Calculated properties

SrSc2NbO6 in R32; PBE; volume: 13.2 Å3/atom
GePb$_{3}$Se$_{4}$ in #123; PET-OMAD-S (machine-learned potential); volume: 26.9 Å3/atom